Calculated properties

With r2SCAN+rVV10, we obtain for perovskite NaMnF₃ a local spin moment on Mn of 4.21 μ_B.

Calculations on rock-salt MgS [Fm-3m] (on the r2SCAN structure) with AFQMC yield an energy of cohesion of 4.02 eV atom⁻¹. Experimentally, it has a cohesive energy of 739 kJ/mol (heats of formation).